{"formula": "Ag-Zn compound Ag4Zn5", "case": "(100)-oriented film, about 8 Å thick ({110} on the underlying cubic axes)", "xc": "DFT (PBEsol)", "density of states within about 0.2 eV of the Fermi level [states/eV per atom]": 0.341}
{"formula": "platinum palladium silver boride (PtPdAgB)", "sg": "R3m, rhombohedral", "case": "(11-20) facet, 4.6 Å film", "xc": "DFT (PBEsol)", "density of states within about 0.2 eV of the Fermi level [states/eV per atom]": 0.405}
{"formula": "La-Cu-Zn compound La4CuZn", "sg": "P4/mmm, tetragonal", "xc": "r²SCAN+SOC", "remark": "doubtful: it includes the strain energy of another functional's geometry", "formation energy [eV/atom]": -0.1}
{"formula": "In5GaP4As2", "sg": "P3m1, trigonal", "case": "neutral arsenic-on-indium antisite defect (site 5 of 5), 36-atom cell, from the pure elements", "xc": "DFT (r2SCAN)", "formation energy [eV]": 2.2}
{"formula": "tin telluride (Sn6Te5)", "sg": "C2/m, monoclinic", "xc": "DFT (r2SCAN)", "volume [Å³/atom]": 32}
{"formula": "HfMoCN", "sg": "P31m", "case": "Cr substituting for Mo (6-fold site), 16.7% Cr", "xc": "DFT (PBEsol)", "density of states within about 0.4 eV of the Fermi level [states/eV per atom]": 0.456}
{"formula": "CdSnAsSb", "sg": "Cc", "case": "(010) surface, 17.9 Å film", "xc": "hybrid DFT (HSE06)", "computed smallest direct gap [eV]": 0.842}
{"formula": "La2Ta2O5Se2", "sg": "I4/mmm, tetragonal", "case": "(101) facet, 4.0 Å film", "xc": "DFT (r2SCAN)", "density of states within about 0.2 eV of the Fermi level [states/eV per atom]": 0.692}
{"formula": "Cu2CdSnS3Se", "sg": "Cm, monoclinic", "case": "substitutional antimony impurity at the tin site, 1 in 4", "xc": "OFR2", "remark": "doubtful: it includes the strain energy of another functional's geometry", "substitution energy [eV]": 1.3}
{"formula": "In7N3P3As", "sg": "Cm, monoclinic", "xc": "HSE03", "density of states within about 0.4 eV of the Fermi level [states/eV per atom]": 0.029}
{"formula": "gold indium selenide (AuInSe2)", "sg": "Fmm2, orthorhombic", "xc": "GAM", "volume [Å³/atom]": 33}
{"formula": "Sr2Mn2OSe2F2", "sg": "I4/mmm, tetragonal", "xc": "HISS", "computed widest gap near the Fermi level [eV]": 3.501, "computed gap between filled and empty levels [eV]": 3.501, "largest spin moment on one atom [μB]": 4.295}
{"formula": "titanium tantalum niobium carbide (TiTaNb2C3)", "sg": "R3m, rhombohedral", "case": "(11-20) facet, 4.7 Å film", "xc": "r²SCAN+SOC", "remark": "doubtful: it includes the strain energy of another functional's geometry", "surface energy [J/m2]": 3.4}
{"formula": "Zr-Ru compound Zr4Ru", "sg": "I4/m, tetragonal", "case": "(100) facet, 11.7 Å film", "xc": "DFT (r2SCAN)", "mean distance to the nearest neighbour [Å]": 2.758, "distance between the film's outermost nuclei [Å]": 10.76, "shortest distance between two atoms [Å]": 2.648}
{"formula": "Fe3Ir", "sg": "Pmmn", "case": "(100) surface, 6.0 Å film", "xc": "PBEsol+DMFT", "largest lasting moment of a d shell in the paramagnet [μB]": 1.700, "largest instantaneous moment of a d shell [μB]": 2.393, "mass enhancement of the quasiparticles": 2.934}
{"formula": "Ca-Cu-Al compound Ca2Cu3Al", "sg": "P63/mmc, hexagonal", "xc": "DFT-LDA", "density of states within about 0.4 eV of the Fermi level [states/eV per atom]": 0.487}
{"formula": "BaZnAl2", "sg": "R-3m", "case": "(11-20) surface, 4.3 Å film", "xc": "DFT (PBEsol)", "density of states within about 0.2 eV of the Fermi level [states/eV per atom]": 0.749}
{"formula": "La3Sb2S", "sg": "P-3m1", "case": "neutral S vacancy, 24-atom cell", "xc": "hybrid DFT (HSE06)", "density of states within about 0.4 eV of the Fermi level [states/eV per atom]": 0.337}
{"formula": "Ti-Ru-Al compound Ti5Ru6Al", "sg": "Immm, orthorhombic", "case": "neutral titanium-on-ruthenium antisite defect (next to 2 Al and 6 Ti), 24-atom cell", "xc": "HISS", "remark": "doubtful: the average over energy may be far from the value at the Fermi level itself, and can even change the other way", "density of states within about 0.4 eV of the Fermi level [states/eV per atom]": 0.245}
{"formula": "zirconium cobalt silicide (ZrCoSi)", "sg": "Cmcm, orthorhombic", "xc": "DFT-LDA", "density of states within about 0.4 eV of the Fermi level [states/eV per atom]": 0.629}
{"formula": "ZrZn3", "sg": "P63/mmc", "xc": "DFT (PBEsol)", "formation energy [eV/atom]": -0.3}
{"formula": "tin platinum oxide (SnPtO4)", "sg": "C2/m, monoclinic", "case": "atomically thin sheet, 1 layer", "xc": "rVV10", "electron affinity [eV]": 5.6}
{"formula": "NbRu2Al", "sg": "Fm-3m", "case": "Bi substituting for Nb, 1 in 8", "xc": "DFT (r2SCAN)", "lattice constant a [Å]": 6.174, "mean distance from the doped site to its 8 nearest neighbours [Å]": 2.702, "change in volume per atom [%]": 0.957}
{"formula": "Pd2CuAl4", "sg": "P4/mmm", "case": "In substituting for Al, 1 in 16", "xc": "MACE-MPA-0 (machine-learned potential)", "substitution energy [eV]": 0.8}
{"formula": "Mo-Ru-Co compound MoRu7Co2", "sg": "Cm, monoclinic", "case": "neutral vacant ruthenium site (site 7 of 7), 30-atom cell, from the pure elements", "xc": "SevenNet-0 (machine-learned potential)", "formation energy [eV]": 1.9}
{"formula": "Y4AsTe3", "sg": "I4/mmm, tetragonal", "case": "(100) facet, 12.0 Å film", "xc": "r²SCAN+SOC", "work function [eV]": 3.0}
{"formula": "rubidium thallium zinc antimonide (RbTlZn2Sb2)", "sg": "P-3m1, trigonal", "xc": "hybrid DFT (HSE06)", "computed smallest direct gap [eV]": 1.223}
{"formula": "Sc-Cu-Al compound ScCu2Al3", "sg": "P6/mmm, hexagonal", "case": "neutral scandium-on-copper antisite defect, 36-atom cell, from the pure elements", "xc": "AM05", "remark": "doubtful: it includes the strain energy of another functional's geometry", "formation energy [eV]": 1.8}
{"formula": "Mo-Ir compound MoIr3", "sg": "P63/mmc, hexagonal", "case": "substitutional strontium impurity at the molybdenum site, 1 in 6", "xc": "DFT-LDA", "remark": "doubtful: it includes the strain energy of another functional's geometry", "substitution energy [eV]": 3.0}
{"formula": "nickel palladium carbide (Ni5PdC2)", "sg": "C2, monoclinic", "xc": "DFT (r2SCAN)", "density of states within about 0.4 eV of the Fermi level [states/eV per atom]": 0.550, "energy of mixing from Ni3C and Pd3C in the R-3c structure [meV/atom]": 33.25}
{"formula": "Y6GeP2Se3", "sg": "P-1, triclinic", "case": "neutral phosphorus-on-selenium antisite defect (site 2 of 2), 36-atom cell", "xc": "hybrid DFT (HSE06)", "density of states within about 0.4 eV of the Fermi level [states/eV per atom]": 0.227}
{"formula": "Ba-Pt-Ni-Al compound BaPtNiAl5", "sg": "Imm2, orthorhombic", "xc": "r²SCAN+rVV10", "density of states within about 0.2 eV of the Fermi level [states/eV per atom]": 0.298}